Calculations on NaIrF6 (sodium iridium fluoride) (R-3) with r²SCAN (remark: without LO-TO splitting) yield a highest Γ-point phonon frequency of 669 cm-1.
With HSE, we obtain for Fe2BiSbO8 (Immm) an atomic volume of 11.5 Å³/atom.
With HSE, we obtain for Rb2Cu2HfS4 (C222) a calculated E_g of 3.31 eV.
With PET-MAD-S 1.6 (machine-learned potential), we obtain for NaBiF6 (P312) (remark: without LO-TO splitting) a highest Γ-point phonon frequency of 558 cm-1.